Simulation summary

## SiH3Cl* ⟶ SiH3* + Cl* on a 3.4 nm⁻² EtCp-precovered, Si-terminated CoSi2(111) surface, surface cell area 1.49 nm²
r²SCAN+rVV10//rev-vdW-DF2 results
remark: the same calculation in rev-vdW-DF2 missed its lab check on clean surfaces' barriers; the layer rearranges into a lower form than its reference; the surface itself rearranges; the layer has a lower arrangement that the search missed; no saddle, and the path may rise further
maximum energy along the proposed path relative to the separately adsorbed products: 2.26 eV

## reaction H2* → 2 H* on Ru(10-15) precovered with 1.8 dmbd per nm², 1.69 nm² cell, dmbd: 2,3-dimethylbutadiene
r²SCAN+rVV10//rev-vdW-DF2 results
remark: the same calculation in rev-vdW-DF2 missed its lab check on clean surfaces' barriers; no saddle was found on the path
maximum energy along the proposed path relative to the separately adsorbed products: 0.84 eV
apparent activation energy along the proposed path, relative to the reactant in the gas phase: -0.71 eV